DFT results

compound  case  method  remark  result
B in place of Ge or Si at the interface of Si0.75Ge0.25 on Si(001)  1.69×10¹⁴ per cm²  r2SCAN  the alloy is an ordered stand-in  energy on the substitutional site in the interior of Si relative to the main interface site 0.09 eV; relative energy ΔE (Si site, Si atomic layer 6, main interface site = 0) 0.08 eV; relative energy (Si site in the 3rd Si atomic layer vs. main interface site) 0.04 eV; ΔE (substituting for Si in Si atomic layer 2, relative to the main interface site) 0.03 eV; E(Si site, 1st atomic layer of Si) − E(main interface site) 0.03 eV; relative energy (Si site in the 2nd atomic layer of Si$_{0.75}$Ge$_{0.25}$ vs. main interface site) 0.00 eV
P substituting for Si at the Pt$_{2}$Si(001)/Si(001) interface  1.69×10¹⁴ per cm²  r2SCAN  the contact is strongly strained; an idealized interface; this method failed its lab check  energy on the substitutional site in the interior of Si relative to the main interface site 0.23 eV; relative energy (Si site in the 7th atomic layer of Si vs. main interface site) 0.18 eV; relative energy (Si site in the 3rd Si atomic layer vs. main interface site) 0.00 eV; ΔE (substituting for Si in Si atomic layer 2, relative to the main interface site) 0.13 eV; E(Si site, 1st atomic layer of Si) − E(main interface site) 0.05 eV; relative energy E$_{rel}$ at the silicon site in the 1st atomic plane of Pt$_{2}$Si (main interface site taken as zero) 0.41 eV
Ga in place of Si at the interface of C49-TiSi2(131) on Si(111)  1.3×10¹⁴ per cm²  HSE06  an idealized interface; the same calculation in r2SCAN failed its lab check  energy on the substitutional site in the interior of Si relative to the main interface site 1.06 eV; relative energy (Si site in the 3rd Si atomic layer vs. main interface site) 0.65 eV; relative energy of the impurity substituting for Si in the first C49-TiSi$_{2}$ atomic layer, referenced to the main interface site 0.00 eV; E(X_Si, bulk C49-TiSi$_{2}$) − E(main interface site) 0.16 eV
B_Si at the PtSi(110)/Si(111) interface  1.3×10¹⁴ per cm²  r2SCAN  an idealized interface; this method failed its lab check  site energy when replacing silicon in the interior of PtSi, with the main interface site taken as zero 1.11 eV
Si$_{0.75}$Ge$_{0.25}$/Si(110) heterojunction with Tl on an interfacial Ge or Si site  1.19×10¹⁴ per cm²  r2SCAN  the alloy is an ordered stand-in  energy on the substitutional site in the interior of Si relative to the main interface site 0.09 eV; energy on the substitutional site in the fifth atomic layer of Si relative to the main interface site 0.09 eV; relative energy (Si site in the 3rd Si atomic layer vs. main interface site) 0.06 eV; E(Si site, 1st atomic layer of Si) − E(main interface site) 0.03 eV; relative energy E$_{rel}$ at the silicon site in the 1st atomic plane of Si$_{0.75}$Ge$_{0.25}$ (main interface site taken as zero) 0.00 eV; relative energy (Si site in the 2nd atomic layer of Si$_{0.75}$Ge$_{0.25}$ vs. main interface site) 0.00 eV
Te_Si at the NiSi(010)/Si(001) interface  1.69×10¹⁴ per cm²  r2SCAN  a nearly equal site gives another shift; a lone dopant may differ; an idealized interface; this method failed its lab check  site energy when replacing silicon in the interior of NiSi, with the main interface site taken as zero 1.51 eV
NiGe(001)/Ge(001) interface with Ru substituted for Ni  1.03×10¹⁴ per cm²  r2SCAN  the contact is strongly strained; an idealized interface; this method failed its lab check  energy on the substitutional site in the interior of Ge relative to the main interface site 1.93 eV; relative energy for Ni-site substitution in the fourth NiGe atomic layer (main interface site = 0) 0.27 eV; ΔE vs. main interface site (replacing Ni, NiGe atomic layer 5) 0.00 eV; site energy when replacing nickel in the interior of NiGe, with the main interface site taken as zero 0.27 eV
Te_Si at the rough SiO$_{2}$/Si(001) interface  1.69×10¹⁴ per cm²  HSE06  energies inside the oxide are probably several eV too high; a lone dopant may differ; an idealized interface; this method failed its lab check  energy on the substitutional site in the interior of Si relative to the main interface site 1.30 eV; E(X_Si, interface) − E(X, main interface site) 0.00 eV; E(X_O, interface) − E(X, main interface site) -0.05 eV; site energy when replacing silicon in the interior of SiO$_{2}$, with the main interface site taken as zero 6.44 eV
hydrogen on an interstitial interface site of an Y$_{3}$Si$_{5}$(0001) film on Si(111)  1.3×10¹⁴ per cm²  r2SCAN  an idealized interface; this method failed its lab check  energy of an interstitial in bulk Si relative to the main interface site 2.49 eV; energy of an interstitial at the interface relative to the main interface site 0.00 eV; interstitial site energy in the bulk-like region of Y$_{3}$Si$_{5}$, referenced to the main interfacial site 0.61 eV
Ga_Ge or Ga_Si at the Ge/Si(110) interface  1.59×10¹⁴ per cm²  r2SCAN  -  energy on the substitutional site in the interior of Si relative to the main interface site 0.47 eV; energy on the substitutional site in the fifth atomic layer of Si relative to the main interface site 0.45 eV; relative energy (Si site in the 3rd Si atomic layer vs. main interface site) 0.39 eV; ΔE (substituting for Si in Si atomic layer 2, relative to the main interface site) 0.34 eV; E(Si site, 1st atomic layer of Si) − E(main interface site) 0.23 eV; E(Ge site, 1st atomic layer of Ge) − E(main interface site) 0.09 eV
N in place of Ge or Si at the interface of Si0.75Ge0.25 on Si(001)  1.69×10¹⁴ per cm²  r2SCAN  another sort of site lies lower; the alloy is an ordered stand-in; a nearly equal site gives another shift  energy on the substitutional site in the interior of Si relative to the main interface site 0.13 eV; energy of an interstitial in bulk Si relative to the main interface site -0.09 eV; relative energy ΔE (Si site, Si atomic layer 6, main interface site = 0) 0.17 eV; relative energy (Si site in the 3rd Si atomic layer vs. main interface site) 0.13 eV; ΔE (substituting for Si in Si atomic layer 2, relative to the main interface site) 0.06 eV; E(Si site, 1st atomic layer of Si) − E(main interface site) 0.09 eV
S in place of C at the interface of TiC(111) on 4H-SiC(0001)  3.05×10¹⁴ per cm²  HSE06  a lone dopant may differ; an idealized interface; the same calculation in r2SCAN failed its lab check on Si and Ge  substitutional site energy on the C site in the interior of 4H-SiC, relative to the main interface site 3.28 eV; layer-resolved impurity energy, C-substitutional, atomic layer 4 of 4H-SiC, with the main interface site set to zero 3.36 eV; relative energy (C site in the 2nd atomic layer of TiC vs. main interface site) 0.00 eV; site energy when replacing carbon in the interior of TiC, with the main interface site taken as zero -0.18 eV
interfacial In occupying Al or Ga lattice sites in the Al$_{0.5}$Ga$_{0.5}$As/GaAs(001) heterostructure  1.56×10¹⁴ per cm²  HSE06  -  site energy when replacing gallium in the interior of GaAs, with the main interface site taken as zero 0.04 eV; relative energy (Ga site in the 2nd atomic layer of GaAs vs. main interface site) 0.03 eV; relative energy E$_{rel}$ at the gallium site in the 1st atomic plane of Al$_{0.5}$Ga$_{0.5}$As (main interface site taken as zero) 0.00 eV; site energy when replacing gallium in the interior of Al$_{0.5}$Ga$_{0.5}$As, with the main interface site taken as zero -0.02 eV
Se substituting for Si at the Al(001)/Si(001) interface  1.69×10¹⁴ per cm²  HSE06  the contact is strongly strained; an idealized interface; the same calculation in r2SCAN failed its lab check  energy on the substitutional site in the interior of Si relative to the main interface site 2.60 eV; relative energy (Si site in the 3rd Si atomic layer vs. main interface site) 1.71 eV; E(Si site, 1st atomic layer of Si) − E(main interface site) 0.00 eV
B in place of Si at the interface of NiSi(010) on Si(001)  1.69×10¹⁴ per cm²  r2SCAN  an idealized interface; this method failed its lab check  energy on the substitutional site in the interior of Si relative to the main interface site 1.14 eV; relative energy (Si site in the 7th atomic layer of Si vs. main interface site) 1.06 eV; relative energy (Si site in the 3rd Si atomic layer vs. main interface site) 0.76 eV; E(Si site, 1st atomic layer of Si) − E(main interface site) 1.01 eV; relative energy E$_{rel}$ at the silicon site in the 1st atomic plane of NiSi (main interface site taken as zero) 0.00 eV; relative energy (Si site in the 2nd atomic layer of NiSi vs. main interface site) 0.57 eV
fluorine at an interfacial interstitial position in the NiSi(001)/Si(001) contact  1.12×10¹⁴ per cm²  HSE06  another sort of site lies lower; a nearly equal site gives another shift; the contact is strongly strained; an idealized interface; the same calculation in r2SCAN failed its lab check  energy of an interstitial in bulk Si relative to the main interface site 2.06 eV; energy of an interstitial at the interface relative to the main interface site -0.04 eV; interstitial site energy in the bulk-like region of NiSi, referenced to the main interfacial site 3.66 eV
interstitial fluorine atom at the interface of In$_{0.5}$Al$_{0.5}$P grown on (001)-oriented In$_{0.5}$Ga$_{0.5}$P  1.55×10¹⁴ per cm²  r2SCAN  -  interstitial site energy in the bulk-like region of In$_{0.5}$Ga$_{0.5}$P, referenced to the main interfacial site 0.63 eV; energy of an interstitial at the interface relative to the main interface site 0.00 eV; interstitial site energy in the bulk-like region of In$_{0.5}$Al$_{0.5}$P, referenced to the main interfacial site 0.06 eV
Ru_Ni at the NiSi(100)/Si(111) interface  1.3×10¹⁴ per cm²  HSE06  the contact is strongly strained; an idealized interface; the same calculation in r2SCAN failed its lab check  relative energy E$_{rel}$ at the nickel site in the 1st atomic plane of NiSi (main interface site taken as zero) 0.00 eV; site energy when replacing nickel in the interior of NiSi, with the main interface site taken as zero 0.35 eV
In_Si at the TiSi(010)/Si(110) interface  1.59×10¹⁴ per cm²  r2SCAN  the contact is strongly strained; an idealized interface; this method failed its lab check  energy on the substitutional site in the interior of Si relative to the main interface site 1.55 eV; energy on the substitutional site in the fifth atomic layer of Si relative to the main interface site 1.43 eV; relative energy (Si site in the 3rd Si atomic layer vs. main interface site) 1.15 eV; E(Si site, 1st atomic layer of Si) − E(main interface site) 0.00 eV; site energy when replacing silicon in the interior of TiSi, with the main interface site taken as zero 2.55 eV
P_Si at the PtSi(110)/Si(111) interface  1.3×10¹⁴ per cm²  r2SCAN  an idealized interface; this method failed its lab check  site energy when replacing silicon in the interior of PtSi, with the main interface site taken as zero 1.12 eV
Bi substituting for Si at the sevenfold-coordinated CoSi$_{2}$(001)/Si(001) interface  1.69×10¹⁴ per cm²  r2SCAN  the contact is strongly strained; an idealized interface; this method failed its lab check  relative energy (Si site in the 2nd atomic layer of CoSi$_{2}$ vs. main interface site) 0.17 eV; site energy when replacing silicon in the interior of CoSi$_{2}$, with the main interface site taken as zero 1.84 eV
Sn in place of Si at the interface of C49-TiSi2(131) on Si(111)  1.3×10¹⁴ per cm²  r2SCAN  a nearly equal site gives another shift; an idealized interface; this method failed its lab check  energy on the substitutional site in the interior of Si relative to the main interface site 0.38 eV; relative energy ΔE (Si site, Si atomic layer 6, main interface site = 0) 0.34 eV; relative energy (Si site in the 3rd Si atomic layer vs. main interface site) 0.14 eV; ΔE (substituting for Si in Si atomic layer 2, relative to the main interface site) 0.00 eV; E(Si site, 1st atomic layer of Si) − E(main interface site) 0.02 eV; relative energy of the impurity substituting for Si in the first C49-TiSi$_{2}$ atomic layer, referenced to the main interface site 0.04 eV
Cl_i at the TiN(111)/4H-SiC(0001) interface  3.05×10¹⁴ per cm²  r2SCAN  the contact is strongly strained; a lone dopant may differ; an idealized interface; this method failed its lab check on Si and Ge  E(interstitial, bulk 4H-SiC) − E(main interface site) 1.81 eV; energy of an interstitial at the interface relative to the main interface site 0.00 eV; interstitial site energy in the bulk-like region of TiN, referenced to the main interfacial site 0.79 eV
As in place of Ge or Si at the interface of Si0.75Ge0.25 on Si(110)  1.19×10¹⁴ per cm²  r2SCAN  the alloy is an ordered stand-in  energy on the substitutional site in the interior of Si relative to the main interface site 0.02 eV; energy on the substitutional site in the fifth atomic layer of Si relative to the main interface site 0.02 eV; relative energy (Si site in the 3rd Si atomic layer vs. main interface site) 0.02 eV; ΔE (substituting for Si in Si atomic layer 2, relative to the main interface site) 0.00 eV; E(Si site, 1st atomic layer of Si) − E(main interface site) 0.01 eV; relative energy E$_{rel}$ at the germanium site in the 1st atomic plane of Si$_{0.75}$Ge$_{0.25}$ (main interface site taken as zero) 0.00 eV